Formula	Symmetry	Case	Functional	Remark	Result
hexagonal GaN	P6_3mc	B4 structure, fully relaxed (pure) shear in the (10-10)[0001] system	DFT (PBEsol)	past the first instability in r2SCAN	true shear stress (at 35% shear strain) 25.7 GPa; true shear stress (at 35.9% shear strain) 25.7 GPa
Si	Fd-3m	ordered substitutional alloy with Sn occupying 1/16 of the Si sites, neutral Si15Sn supercell, space group F-43m, (111)[11-2] shear, all other stress components relaxed	DFT (PBEsol)	-	true shear stress (at 1.4% shear strain) 0.68 GPa; true shear stress (at 3.5% shear strain) 1.63 GPa; true shear stress (at 7% shear strain) 2.96 GPa; true shear stress (at 10.5% shear strain) 4.02 GPa; true shear stress (at 14% shear strain) 4.76 GPa; true shear stress (at 17.5% shear strain) 5.24 GPa
AlN	P63mc	wurtzite structure, in shear on (0001) along [1-100], other stresses relaxed	r2SCAN meta-GGA	-	true shear stress (at 21% shear strain) 19.9 GPa; true shear stress (at 24.5% shear strain) 21.4 GPa; true shear stress (at 28% shear strain) 22.1 GPa; true shear stress (at 31.5% shear strain) 21.9 GPa; true shear stress (at 35% shear strain) 19.1 GPa
cubic GaAs	F-43m	under (110)[001] shear, all other stress components relaxed	RPBE	-	true shear stress (at 1.4% shear strain) 0.68 GPa; true shear stress (at 3.5% shear strain) 1.71 GPa; true shear stress (at 7% shear strain) 3.40 GPa; true shear stress (at 10.5% shear strain) 5.02 GPa; true shear stress (at 14% shear strain) 6.54 GPa; true shear stress (at 17.5% shear strain) 7.86 GPa